- trigonal CaLaPd2Cu2 (#164): r²SCAN energy of formation -0.49 eV per atom